| crystal | space group | case | method | remark | net reaction energy per atom removed [eV] |
|---|---|---|---|---|---|
| bulk solid AlF3 | R-3c | etch reaction AlF3(s) + CH3CN(g) → AlF3(CH3CN)(g) | ωB97M-V//r²SCAN+rVV10 | only r2SCAN+rVV10 has a lab check's verdict | 1.85 |
| fluorinated α-Al2O3(0001) with 10.2 F/nm² | - | reaction Al* + 3 F* + HI(g) → Al vacancy + AlF2I(g) + HF(g) at a top Al atom (originally bonded to 3 F and 3 O), in a rebuilt form of the surface, 1.37 nm² cell | RPBE//r²SCAN+rVV10 | r2SCAN+rVV10 missed its lab check on which materials etch; the starting site has a lower form; the surface has many rebuilt forms, and lower ones may exist | 3.12 |